Calculated properties

compound; space group; theory; remark; a [angstrom]; average Ti-site bond length (4 nearest neighbors) [angstrom]
TiSiO₄; #216; PBE; doubtful; 7.973; 1.811